strontium beryllium silicide (SrBeSi) (No. 194); PBE; volume 21.5 Å³ per atom
SnS:Na (N_Na = 10^18.8 cm⁻³, T_growth = 400 °C, anion share = 1); r2SCAN (remark: an upper limit); log10 of the compensating charge per cm³ 12
lanthanum tin boride (La₃SnB) (No. 221), (110) surface; r2SCAN+rVV10; work function 2.16 eV
LaLuBr2F4 (R3m); PBEsol ΔSCF; depth of Ce³⁺'s 5d level below the conduction band 0.63 eV
sodium magnesium scandium bromide (NaMgScBr₆) (No. 43); r2SCAN+rVV10; density 3.70 g/cm³; energy above competing phases 19 meV/atom; cohesive energy 3.60 eV/atom
calcium yttrium copper silicide (CaY₂Cu₃Si₃) (No. 187); r2SCAN; density 4.74 g/cm³; energy above competing phases 3 meV/atom; cohesive energy 4.65 eV/atom; states at Fermi level 0.30 per eV per atom
CsGaSe2-mC16 (C2/c); HSE06; theoretical band gap 3.54 eV
barium lanthanum gadolinium oxide (Ba₃La₂Gd₂O₉) (No. 146); r2SCAN; density 6.38 g/cm³; energy above competing phases 30 meV/atom; cohesive energy 6.31 eV/atom